First-principles data

BaSrCa2Ni (P4/mmm)
functional: r²SCAN
Sr quadrupolar coupling magnitude: 8.98 MHz
highest nuclear quadrupole resonance frequency of strontium: 1.50 MHz
principal EFG component V<sub>zz</sub> at the Ca site: -3.31 ×10²¹ V/m²
calcium electric field gradient (EFG) asymmetry parameter: 0.04
Ca quadrupolar coupling magnitude: 3.27 MHz
highest nuclear quadrupole resonance frequency of calcium: 0.700 MHz

Zn<sub>2</sub>PdBa<sub>8</sub> (C2/m, no. 12)
functional: r²SCAN
Zn quadrupolar coupling magnitude: 3.54 MHz
highest nuclear quadrupole resonance frequency of zinc: 1.01 MHz

Ga<sub>2</sub>Ni<sub>5</sub>La (Immm, no. 71)
functional: r²SCAN
Ga quadrupolar coupling magnitude: 13.5 MHz
highest nuclear quadrupole resonance frequency of gallium: 6.76 MHz

ZnZr<sub>4</sub>Mg (P4/mmm, no. 123)
functional: r²SCAN
Zn quadrupolar coupling magnitude: 2.93 MHz
highest nuclear quadrupole resonance frequency of zinc: 0.879 MHz

La<sub>5</sub>Sb<sub>2</sub>AsN (P4/mmm, no. 123)
functional: r2SCAN+rVV10
As quadrupolar coupling magnitude: 97.8 MHz
highest nuclear quadrupole resonance frequency of arsenic: 48.9 MHz
principal EFG component V<sub>zz</sub> at the N site: 6.26 ×10²¹ V/m²
nitrogen electric field gradient (EFG) asymmetry parameter: 0.00
N quadrupolar coupling magnitude: 3.09 MHz
highest nuclear quadrupole resonance frequency of nitrogen: 2.32 MHz

CoMnO3 (C2/m)
functional: r2SCAN+U
Mn quadrupolar coupling magnitude: 32.6 MHz
highest nuclear quadrupole resonance frequency of manganese: 9.29 MHz

BiNO<sub>6</sub>Se (C2/c, no. 15)
functional: r2SCAN+rVV10
N quadrupolar coupling magnitude: 0.316 MHz
highest nuclear quadrupole resonance frequency of nitrogen: 0.261 MHz
principal EFG component V<sub>zz</sub> at the Se site: -36.7 ×10²¹ V/m²
selenium electric field gradient (EFG) asymmetry parameter: 0.04

Cs3Rb2InBr6 (C2/m)
functional: r2SCAN+rVV10
In quadrupolar coupling magnitude: 14.4 MHz
highest nuclear quadrupole resonance frequency of indium: 2.38 MHz